| Formula | Symmetry | Case | Theory | Remark | Result |
|---|---|---|---|---|---|
| hexagonal GaN | - | ruthenium substituting for gallium | G₀W₀@r2SCAN + r2SCAN relaxation energies | less sure for a partly filled d or f shell; the host's gap may be too narrow; not converged with the cell's size; not checked against measurements | ε(+/2+) − Ev 0.85 eV |
| alpha-quartz GeO2 | P3121 | P on O's site | r2SCAN with HSE06 band edges | the host's gap may be too narrow; this method missed its lab check | ε(0/+) − Ev 3.33 eV; Ec − ε(0/+) 2.16 eV; ε(-/0) − Ev 4.22 eV; Ec − ε(-/0) 1.26 eV |
| monoclinic ZrO₂ | - | rhodium substituting for zirconium, total spin moment of 3 μB in the +2 charge state and 2 μB in the +1 charge state | r2SCAN | the same atoms are lower as another defect; the host itself traps this carrier about as well; this method missed its lab check | ε(+/2+) − Ev 0.06 eV; Ec − ε(+/2+) 4.10 eV |
| 4H-SiC | P6₃mc | nickel substituting for silicon, at the h site of Si, total magnetic moment 3 μ_B for q = -1 and 2 μ_B for q = -2 | r2SCAN | this method missed its lab check | ε(2-/-) − Ev 2.13 eV; Ec − ε(2-/-) 0.47 eV |
| ScAl₇N₈ | Cm | cobalt substituting for aluminum, ordered alloy, Wyckoff position 2a, coordinated by 4 N at an average distance of 1.91 Å | r2SCAN with HSE06 band edges | less sure for a partly filled d or f shell; the host's gap may be too narrow; this method missed its lab check | ε(0/+) − Ev 1.21 eV; Ec − ε(0/+) 4.14 eV; ε(-/0) − Ev 2.49 eV; Ec − ε(-/0) 2.85 eV; ε(2-/-) − Ev 4.80 eV; Ec − ε(2-/-) 0.55 eV |
| Re substituting for S in free-standing monolayer 2H-MoS₂ | - | - | HSE06 | a charge is only barely stable; such values missed their lab check | ε(0/+) − Ev 0.09 eV; Ec − ε(0/+) 2.13 eV; CTL (+1/0) w.r.t. vacuum -6.29 eV |
| alpha-Al2O3 | R-3c | P on O's site, net spin 0 μB at charge +3 and 1 μB at charge +2, in a metastable form at charge +2 | HISS | it has rearranged away from the named sites; one charge is never the lowest (negative U); this method missed its lab check | ε(2+/3+) − Ev 5.37 eV; Ec − ε(2+/3+) 4.07 eV |
| bixbyite In₂O₃ | - | oxygen interstitial, total magnetic moment 0 μB for q = +2 and 1 μB for q = +1, metastable configuration at q = +2 | HISS | this method missed its lab check | ε(+/2+) − Ev 1.05 eV; Ec − ε(+/2+) 2.50 eV |
| Si2ON2 | Cmc21 | interstitial Ru | DD-RSH-CAM | a lower state may be missing; less sure for a partly filled d or f shell; a charge may not be stable; the host's gap may be too wide; this method missed its lab check | ε(0/+) − Ev 5.08 eV; Ec − ε(0/+) 3.02 eV; ε(-/0) − Ev 5.21 eV; Ec − ε(-/0) 2.90 eV |
| an extra Mo atom in amorphous La2O3 | - | mean over cells' lowest sites | r2SCAN | not checked against measurements; a learned potential made the glass | ε(5+/6+) − Ev 1.52 eV; ε(4+/5+) − Ev 1.94 eV; ε(3+/4+) − Ev 2.24 eV |
| alpha-GeTe | R3m | Al on Ge's site | HSE06 | spin-orbit coupling matters here, and is left out; a charge may not be stable; this method missed its lab check | ε(0/+) − Ev 0.24 eV; Ec − ε(0/+) 0.49 eV; ε(-/0) − Ev 0.38 eV; Ec − ε(-/0) 0.35 eV |
| Al7BN8 | Cm | Ru on B's site, an ordered alloy | r2SCAN with HSE06 band edges | less sure for a partly filled d or f shell; the host's gap may be too narrow | ε(2-/-) − Ev 4.11 eV; Ec − ε(2-/-) 0.97 eV |
| Ti on S's site in free-standing monolayer 2H-WS2 | - | - | HSE06 | such values missed their lab check | ε(0/+) − Ev 0.46 eV; Ec − ε(0/+) 1.91 eV; CTL (+1/0) w.r.t. vacuum -5.66 eV; ε(-/0) − Ev 2.22 eV; Ec − ε(-/0) 0.14 eV; CTL (0/-1) w.r.t. vacuum -3.90 eV |
| amorphous indium gallium oxide (1:2 In:Ga) with one O replaced by N | - | O site, d(Ga–O) = 1.84, 1.88 Å and d(In–O) = 2.17 Å in the defect-free cell | r2SCAN | a learned potential made the glass; not checked against measurements, and a related check on crystals missed; one site in one model; includes a lasting rearrangement of the glass | ε(-/+) − Ev 0.97 eV |
| I substituting for Te in free-standing monolayer 2H-MoTe₂ | - | - | r2SCAN+rVV10 + spin-orbit coupling | such values missed their lab check | ε(0/+) − Ev 0.62 eV; Ec − ε(0/+) 0.42 eV; CTL (+1/0) w.r.t. vacuum -4.32 eV; ε(-/0) − Ev 1.16 eV; Ec − ε(-/0) -0.12 eV; CTL (0/-1) w.r.t. vacuum -3.78 eV |
| alpha-quartz SiO₂ | - | palladium substituting for silicon, lowest formation energy configuration for each q | r2SCAN | the spin is unsure; not checked against measurements | ε(0/+) − Ev 0.42 eV; pressure coefficient of ε(+1/0) − EV 35 meV/GPa; pressure dependence of the (+1/0) level depth below EC, d(EC − ET)/dP 58 meV/GPa |